Task: estimate the optB88-vdW//rev-vdW-DF2 result for the CO adlayer on the Si-terminated CoSi₂(111) surface (1.12 nm² cell) (remark: not checked against measurements).
Answer: integral adsorption energy per adsorbate at 0.9 nm⁻² (negative if bound) -1.45 eV, integral adsorption energy per adsorbate at 3.6 nm⁻² (negative if bound) -1.25 eV, integral adsorption energy per adsorbate at 5.4 nm⁻² (negative if bound) -1.10 eV, integral adsorption energy per adsorbate at 8.1 nm⁻² (negative if bound) -0.88 eV, integral adsorption energy per adsorbate at 9.9 nm⁻² (negative if bound) -0.78 eV and integral adsorption energy per adsorbate at 11.7 nm⁻² (negative if bound) -0.72 eV

Task: estimate the rev-vdW-DF2 result for C₆H₆/Mo(111) (1.2 nm² cell) (remark: not checked against measurements).
Answer: integral adsorption energy per adsorbate at 0.8 nm⁻² (negative if bound) -1.95 eV, integral adsorption energy per adsorbate at 1.7 nm⁻² (negative if bound) -1.86 eV, integral adsorption energy per adsorbate at 2.5 nm⁻² (negative if bound) -1.73 eV and integral adsorption energy per adsorbate at 3.3 nm⁻² (negative if bound) -1.45 eV

Task: estimate the optB88-vdW//rev-vdW-DF2 result for NO/Ru(101̄5) (1.35 nm² cell).
Answer: integral adsorption energy per adsorbate at 0.7 nm⁻² (negative if bound) -3.13 eV, integral adsorption energy per adsorbate at 3.0 nm⁻² (negative if bound) -3.00 eV, integral adsorption energy per adsorbate at 4.4 nm⁻² (negative if bound) -2.94 eV, integral adsorption energy per adsorbate at 5.9 nm⁻² (negative if bound) -2.90 eV, integral adsorption energy per adsorbate at 7.4 nm⁻² (negative if bound) -2.80 eV and integral adsorption energy per adsorbate at 8.9 nm⁻² (negative if bound) -2.76 eV

Q: What does r2SCAN+rVV10//rev-vdW-DF2 give for CH₃/Ir(211) (1.09 nm² cell) (remark: the surface itself rearranges; at best metastable in rev-vdW-DF2; a forced packing, past saturation)?
A: The integral adsorption energy per adsorbate at 13.7 nm⁻² (negative if bound) is -1.42 eV.

Task: estimate the r2SCAN+rVV10//rev-vdW-DF2 result for an overlayer of CO species on the ScSi(010) slab terminated by both Sc and Si atoms (bulk axes c < a < b) (1.16 nm² cell) (remark: not checked against measurements; the surface itself rearranges; the program warned about an electronic state).
Answer: integral adsorption energy per adsorbate at 13.8 nm⁻² (negative if bound) -0.97 eV

Q: What does optB88-vdW//rev-vdW-DF2 give for an adsorption layer of PF₃ on the molybdenum/nitrogen-terminated (001) facet of beta-phase Mo₂N (1.08 nm² cell) (remark: not checked against measurements; at best metastable in rev-vdW-DF2)?
A: The integral adsorption energy per adsorbate at 0.9 nm⁻² (negative if bound) is -1.46 eV, the integral adsorption energy per adsorbate at 3.7 nm⁻² (negative if bound) is -1.47 eV and the integral adsorption energy per adsorbate at 4.6 nm⁻² (negative if bound) is -1.43 eV.

Q: What does rev-vdW-DF2 give for an adlayer of C6H6 on Si-terminated hexagonal MoSi2(10-11) (1.07 nm² cell) (remark: not checked against measurements)?
A: The integral adsorption energy per adsorbate at 1.9 nm⁻² (negative if bound) is -0.06 eV.

Q: What does rev-vdW-DF2 give for CO-covered Co/Si-terminated CoSi(100) (1.17 nm² cell) (remark: not checked against measurements; at best metastable in rev-vdW-DF2; a forced packing, past saturation)?
A: The integral adsorption energy per adsorbate at 14.5 nm⁻² (negative if bound) is -0.76 eV.

Task: estimate the rev-vdW-DF2 result for an adlayer of iPr-dad on Co(0001) (1.33 nm² cell, iPr-dad: 1,4-diisopropyl-1,4-diazabutadiene) (remark: not checked against measurements).
Answer: integral adsorption energy per adsorbate at 0.8 nm⁻² (negative if bound) -2.62 eV, integral adsorption energy per adsorbate at 1.5 nm⁻² (negative if bound) -2.54 eV and integral adsorption energy per adsorbate at 2.3 nm⁻² (negative if bound) -1.96 eV

Task: estimate the rev-vdW-DF2 result for NO-covered Hf/N-terminated HfN(100) (1.03 nm² cell) (remark: not checked against measurements; the surface itself rearranges).
Answer: integral adsorption energy per adsorbate at 5.8 nm⁻² (negative if bound) -2.66 eV and integral adsorption energy per adsorbate at 6.8 nm⁻² (negative if bound) -2.52 eV

Q: What does r2SCAN+rVV10//rev-vdW-DF2 give for an adlayer of CH3 on Rh(111) (1.01 nm² cell) (remark: the slab's lower magnetic state isn't used)?
A: The integral adsorption energy per adsorbate at 9.9 nm⁻² (negative if bound) is -1.76 eV.

Q: What does optB88-vdW//rev-vdW-DF2 give for the C₆H₆ adlayer on the Al-terminated Al₃Ti(110) surface (1.87 nm² cell) (remark: not checked against measurements; at best metastable in rev-vdW-DF2; a forced packing, past saturation)?
A: The integral adsorption energy per adsorbate at 4.3 nm⁻² (negative if bound) is 0.95 eV.

Task: estimate the RPBE//rev-vdW-DF2 result for an adlayer of CH3 on Si-terminated tetragonal WSi2(112) (1.24 nm² cell) (remark: not checked against measurements; the surface itself rearranges; may be far too high, as forms that rebuild the surface were set aside).
Answer: integral adsorption energy per adsorbate at 10.5 nm⁻² (negative if bound) -1.33 eV

Task: estimate the r2SCAN+rVV10//rev-vdW-DF2 result for NH₃-covered Ni/Si-terminated NiSi(111) (1.16 nm² cell) (remark: not checked against measurements).
Answer: integral adsorption energy per adsorbate at 0.9 nm⁻² (negative if bound) -1.38 eV

Q: What does r2SCAN+rVV10//rev-vdW-DF2 give for the CO adlayer on the Al-terminated RuAl(100) surface (1.07 nm² cell) (remark: not checked against measurements; lies above a mixture of thinner and denser layers in rev-vdW-DF2)?
A: The integral adsorption energy per adsorbate at 1.9 nm⁻² (negative if bound) is -0.70 eV.

Task: estimate the rev-vdW-DF2 result for CO adsorbed on Ni-terminated δ-Ni₂Si(100) (axes b < a < c) (1.05 nm² cell) (remark: not checked against measurements).
Answer: integral adsorption energy per adsorbate at 1.0 nm⁻² (negative if bound) -1.84 eV, integral adsorption energy per adsorbate at 3.8 nm⁻² (negative if bound) -1.88 eV, integral adsorption energy per adsorbate at 5.7 nm⁻² (negative if bound) -1.74 eV, integral adsorption energy per adsorbate at 7.6 nm⁻² (negative if bound) -1.67 eV, integral adsorption energy per adsorbate at 8.6 nm⁻² (negative if bound) -1.51 eV and integral adsorption energy per adsorbate at 9.6 nm⁻² (negative if bound) -1.39 eV

Q: What does rev-vdW-DF2 give for the NO adlayer on the Si-terminated TiSi(210) surface (b < c < a) (0.97 nm² cell) (remark: not checked against measurements; at best metastable in rev-vdW-DF2)?
A: The integral adsorption energy per adsorbate at 5.1 nm⁻² (negative if bound) is -2.96 eV and the integral adsorption energy per adsorbate at 6.2 nm⁻² (negative if bound) is -2.80 eV.

Q: What does RPBE//rev-vdW-DF2 give for CH₃-covered Si/Ti-terminated Ti₅Si₃(0001) (1.44 nm² cell) (remark: not checked against measurements; the surface itself rearranges; at best metastable in rev-vdW-DF2; its magnetic state may differ from rev-vdW-DF2's)?
A: The integral adsorption energy per adsorbate at 11.1 nm⁻² (negative if bound) is -0.93 eV.

Task: estimate the RPBE//rev-vdW-DF2 result for the CO adlayer on the Al-terminated Al₃Ta(110) surface (1.4 nm² cell) (remark: not checked against measurements).
Answer: integral adsorption energy per adsorbate at 0.7 nm⁻² (negative if bound) -0.51 eV, integral adsorption energy per adsorbate at 2.2 nm⁻² (negative if bound) -0.45 eV, integral adsorption energy per adsorbate at 4.3 nm⁻² (negative if bound) -0.37 eV, integral adsorption energy per adsorbate at 6.5 nm⁻² (negative if bound) -0.36 eV, integral adsorption energy per adsorbate at 8.6 nm⁻² (negative if bound) -0.31 eV and integral adsorption energy per adsorbate at 10.8 nm⁻² (negative if bound) -0.25 eV

Q: What does r2SCAN+rVV10//rev-vdW-DF2 give for an adlayer of CH3 on N-terminated ε-TaN(10-11) (1.12 nm² cell) (remark: not checked against measurements; a forced packing, past saturation)?
A: The integral adsorption energy per adsorbate at 11.6 nm⁻² (negative if bound) is -1.78 eV, the integral adsorption energy per adsorbate at 12.5 nm⁻² (negative if bound) is -1.55 eV and the integral adsorption energy per adsorbate at 13.4 nm⁻² (negative if bound) is -1.26 eV.

Task: estimate the r2SCAN+rVV10//rev-vdW-DF2 result for an adlayer of C6H6 on Ru/Si-terminated CsCl-type RuSi(110) (1.7 nm² cell) (remark: not checked against measurements).
Answer: integral adsorption energy per adsorbate at 0.6 nm⁻² (negative if bound) -0.80 eV and integral adsorption energy per adsorbate at 1.2 nm⁻² (negative if bound) -0.71 eV

Q: What does RPBE//rev-vdW-DF2 give for an adlayer of NO on Al/Ni-terminated NiAl(110) (0.94 nm² cell) (remark: not checked against measurements; the surface itself rearranges)?
A: The integral adsorption energy per adsorbate at 8.5 nm⁻² (negative if bound) is -0.82 eV.

Q: What does optB88-vdW//rev-vdW-DF2 give for the C₆H₆ adlayer on the Si-terminated Mo₃Si(110) surface (2.03 nm² cell) (remark: not checked against measurements)?
A: The integral adsorption energy per adsorbate at 3.4 nm⁻² (negative if bound) is -0.65 eV.

Task: estimate the RPBE//rev-vdW-DF2 result for an adlayer of AlF on Al-terminated γ-TiAl(110) (1.37 nm² cell) (remark: not checked against measurements; at best metastable in rev-vdW-DF2).
Answer: integral adsorption energy per adsorbate at 11.7 nm⁻² (negative if bound) -1.53 eV